When silver indium selenide [P2_1, No. 4] is calculated with HSE12s, the theoretical band gap is 0.72 eV. As measured, AgInSe2 (I-42d) has a band gap of 1.18 eV. When the (110) surface of Hf5Ru4Ni [P4/mmm] (9.0 Å film) is calculated with mTASK, the theoretical band gap is 0.00 eV. We ran HSE12 on the (100) surface of KNa2P [Pmmn, No. 59] (19.6 Å film) and found that its theoretical band gap is 0.85 eV. We ran HSE on SrRhBi [P21/m] (remark: doubtful) and found that its theoretical band gap is 0.23 eV. When NiSi2Zr2 [C2/m, No. 12] is calculated with EV93, the theoretical band gap is 0.00 eV. When Ag2CdO4 [I41/a] is calculated with DD-r²SCANH, the theoretical band gap is 1.95 eV. We ran HSE on a (110) film of LaYInGa (about 8 Å thick, with Pb for the outermost In) and found that its theoretical band gap is 0.00 eV. When the (11-20) surface of Cu2Nb [P6/mmm, No. 191] (6.4 Å film) is calculated with HSE, the theoretical band gap is 0.00 eV. We ran r²SCAN+SOC on MgPb2Sn2S5 [R3m] and found that its theoretical band gap is 0.00 eV. When the (010) surface of Ag5Ga6Mg [C2/m, No. 12] (8.8 Å film) is calculated with HSE, the theoretical band gap is 0.00 eV. When the (010) surface of Mg3SSe2 [Cc, No. 9] (6.2 Å film) is calculated with N12-SX, the theoretical band gap is 3.81 eV. When IORb3 [P6_3/mmc, No. 194] is calculated with HSE, the theoretical band gap is 2.05 eV. We ran HISS on the (110) surface of Cu2SnSSe2 [Cmc21] (5.9 Å film) and found that its theoretical band gap is 1.55 eV. When the (110) surface of NbPtSi [Pnma, No. 62] (6.6 Å film) is calculated with EV93, the theoretical band gap is 0.00 eV. We ran RS-DDH on CsF5KMoO [Imm2, No. 44] and found that its theoretical band gap is 6.30 eV. We ran GGA-PBEsol on Co4InO8 [F-43m, No. 216] and found that its theoretical band gap is 0.00 eV. We ran HSE on the (110) surface of CuTi3Zn2 [P4/mmm, No. 123] (5.9 Å film) and found that its theoretical band gap is 0.00 eV. When Al4NiRh5 [P4/mmm, No. 123] is calculated with PBEsol+DMFT, the theoretical band gap is 0.00 eV. When the (010) surface of Pt2Ru5 [Immm, No. 71] (3.8 Å film) is calculated with GGA-PBEsol, the theoretical band gap is 0.00 eV. We ran HSEsol on CoGaNi2Y4 [Pmm2, No. 25] and found that its theoretical band gap is 0.00 eV. We ran HSE on the (101) surface of Y5GaAl4 [P4/mmm] (10.5 Å film) and found that its theoretical band gap is 0.00 eV. We ran GGA-PBEsol on thallium(I) phosphate [P6_3, No. 173] and found that its theoretical band gap is 2.47 eV. We ran GGA-PBEsol on the (100) surface of As4Cd2GeSn [I-42m, No. 121] (11.8 Å film) and found that its theoretical band gap is 0.37 eV. We ran r²SCAN on the (100) surface of Ga2PtZr2 [P4/mbm, No. 127] (13.0 Å film) and found that its theoretical band gap is 0.00 eV.